Simulation summary

Within B3LYP, a neutral Hg-site vacancy (VHg) (site 2 of 3) in Hg3Se2Te4Zn3 (Pmm2, orthorhombic) (cell size N_atoms = 24) is found to have a calculated widest gap near the Fermi level of 1.430 eV and a calculated gap between filled and empty levels of 1.430 eV.

An ultrathin sheet of IOSc was studied in HSE12, where its calculated widest gap near the Fermi level equals 3.470 eV and its calculated gap between filled and empty levels equals 3.470 eV.

Within hybrid DFT (HSE06), Sb substituting for Se (site 3 of 3) in Pb8S5Se3 (Cm) (11.1% Sb) is found to have a calculated widest gap near the Fermi level of 0.700 eV and a calculated gap between filled and empty levels of 0.000 eV.

Within hybrid DFT (HSE06), Ba2Sn3S8 (C2/m) is found to have a calculated widest gap near the Fermi level of 1.955 eV and a calculated gap between filled and empty levels of 1.955 eV.